{"formula": "trigonal K₃SrV₃O₃H₉F₂₃", "sg": "P3, trigonal", "case": "start: r²SCAN", "xc": "G0W0 from r2SCAN", "minimum over k of Ec(k) − Ev(k) in r2SCAN-based G0W0 [eV]": 8.18, "difference between the direct and fundamental band gaps (G0W0 from r2SCAN) [eV]": 0.00}
{"formula": "orthorhombic ZrTi₂N₃", "sg": "Immm, orthorhombic", "xc": "r2SCAN meta-GGA", "density ρ [g/cm³]": 6.08, "energy above the convex hull of competing phases [meV/atom]": 61, "cohesive energy Ec [eV per atom]": 6.79, "DOS(EF) [per eV per atom]": 0.40}
{"formula": "monoclinic Cu₂NiF₈", "sg": "P2₁, monoclinic", "xc": "r2SCAN+U", "modulus of elasticity in shear [GPa]": 44, "elastic modulus [GPa]": 109}
{"formula": "Ba2Ca3O5", "sg": "C2/m", "xc": "r2SCAN meta-GGA", "calculated VBM–CBM gap [eV]": 3.18}
{"formula": "Nb4Si", "sg": "P4bm", "case": "no spin", "xc": "r2SCAN meta-GGA", "density ρ [g/cm³]": 7.75, "cohesive energy Ec [eV per atom]": 6.36, "DOS(EF) [per eV per atom]": 0.636, "lab value": "Nb4Si (phase not stated): density 8.01 g/cm³ (pycnometric)"}
{"formula": "orthorhombic LuVO₃", "sg": "Pnma, orthorhombic", "xc": "r2SCAN meta-GGA", "formation enthalpy [eV per atom]": -3.27}
{"formula": "rhombohedral Mn₃MoO₆", "sg": "R3̄, rhombohedral", "xc": "r2SCAN+U", "modulus of elasticity in shear [GPa]": 50, "elastic modulus [GPa]": 134}
{"formula": "FeMoF6", "sg": "R-3", "xc": "r2SCAN+U", "modulus of elasticity in shear [GPa]": 29, "elastic modulus [GPa]": 65}
{"formula": "orthorhombic Ca₃P₂", "sg": "Pnma, orthorhombic", "xc": "r2SCAN meta-GGA", "cell volume per atom [Å³/atom]": 25.1}
{"formula": "MnWO4(SeO3)", "sg": "P-3", "xc": "r2SCAN+U+rVV10", "calculated direct gap Eg^dir [eV]": 1.31}
{"formula": "orthorhombic Y₅Si₂", "sg": "Pnma, orthorhombic", "xc": "r2SCAN meta-GGA", "cell volume per atom [Å³/atom]": 27.4}
{"formula": "monoclinic CoMoF₇", "sg": "P2₁/c, monoclinic", "xc": "r2SCAN+U+rVV10", "calculated direct gap Eg^dir [eV]": 1.54}
{"formula": "monoclinic Mn₄O₅(OH)₃", "sg": "Pm, monoclinic", "xc": "r2SCAN+U", "max. atomic moment [μB]": 3.31, "μ0M [T]": 0.00, "magnetic energy difference ΔE = E_other − EFM (lowest-energy other order) [meV per magnetic atom]": -21}
{"formula": "tetragonal Fe₃Rh₄In", "sg": "P4/mmm, tetragonal", "xc": "r2SCAN meta-GGA", "modulus of elasticity in shear [GPa]": 82, "elastic modulus [GPa]": 216}
{"formula": "MnV11N6H2", "sg": "Pm", "xc": "r2SCAN+Gutzwiller", "Gutzwiller mass enhancement m*/m": 1.13, "single-component local moment m_rms of the most magnetic site within the Gutzwiller approximation (GA) [μB]": 1.83}
{"formula": "TiVN2", "sg": "P2/c", "case": "double counting: following, kelvin: 600", "xc": "PBEsol+DMFT at 600 K", "magnetic-ion character at the poorer band edge in DMFT, set to 0 if gapless or if a wide band determines the gap [%]": 0.00}
{"formula": "LiZr2N3", "sg": "P-3m1", "xc": "HSE06 hybrid DFT", "formation enthalpy [eV per atom]": -1.55}
{"formula": "rhombohedral Cr₂GaC", "sg": "R3̄m, rhombohedral", "xc": "r2SCAN meta-GGA", "compression modulus [GPa]": 141, "lab value": "Cr2GaC (MAX phase, P63/mmc): bulk modulus 188 GPa"}
{"formula": "cubic Ir₂FeAl", "sg": "Fm3̄m, cubic", "xc": "r2SCAN meta-GGA", "formation enthalpy [eV per atom]": -0.61}
{"formula": "trigonal Co₁₆Ni₈Au₃", "sg": "P3̄m1, trigonal", "xc": "r2SCAN meta-GGA", "remark": "the magnetic order is undecided", "magnetization M [Bohr magnetons per atom]": 1.31}
{"formula": "monoclinic Ba₂AgAu₆", "sg": "Pm, monoclinic", "xc": "r2SCAN meta-GGA", "formation enthalpy [eV per atom]": -0.56}
{"formula": "Heusler Cu₂ZrAl", "xc": "r2SCAN meta-GGA", "compression modulus [GPa]": 141}
{"formula": "orthorhombic OsCu₂Zn₃(100) slab", "sg": "Cmmm, orthorhombic", "xc": "r2SCAN meta-GGA", "surface energy per unit area [J/m^2]": 1.64}
{"formula": "PdC", "sg": "P21/m", "case": "no spin", "xc": "r2SCAN+rVV10", "formation enthalpy [eV per atom]": 0.08}
{"formula": "rhombohedral Si₂O₃NH", "sg": "R3m, rhombohedral", "xc": "HSE06 hybrid DFT", "calculated direct gap Eg^dir [eV]": 6.60}
{"formula": "triclinic Sr₄Ca₄Ti₃Ge₅O₂₄(011̄) slab", "sg": "P1, triclinic", "xc": "r2SCAN meta-GGA", "surface energy per unit area [J/m^2]": 1.36}
{"formula": "trigonal Cr₄Zr₃Se₁₂", "sg": "P3, trigonal", "xc": "r2SCAN+rVV10", "formation enthalpy [eV per atom]": -1.16}
{"formula": "orthorhombic NiAlBO₄", "sg": "Pnma, orthorhombic", "xc": "r2SCAN+U", "cell volume per atom [Å³/atom]": 8.6}
{"formula": "tetragonal CrO", "sg": "P4₂/mmc, tetragonal", "xc": "HSE06 hybrid DFT", "max. atomic moment [μB]": 2.89, "μ0M [T]": 0.00}
{"formula": "tetragonal BaSn₂O₅", "sg": "I4̄m2, tetragonal", "xc": "r2SCAN meta-GGA", "formation enthalpy [eV per atom]": -2.19}
{"formula": "monoclinic Fe₂TiO₄", "sg": "C2/m, monoclinic", "case": "transition: Curie", "xc": "HSE06 fit to orders", "mean-field estimate of the Curie point from Jij fitted to HSE06 spin-configuration energies [K]": 87, "paramagnetic Curie temperature θp by energy-mapping analysis with HSE06 [K]": 70, "magnon bandwidth from HSE06 energy mapping [meV]": 24, "spin-wave stiffness D from HSE06 energy mapping [meV Å²]": 12}
{"formula": "Zr3Ti2Mn3", "sg": "R3m", "xc": "r2SCAN meta-GGA", "density ρ [g/cm³]": 6.15, "energy above the convex hull of competing phases [meV/atom]": 29, "cohesive energy Ec [eV per atom]": 4.58, "DOS(EF) [per eV per atom]": 0.87}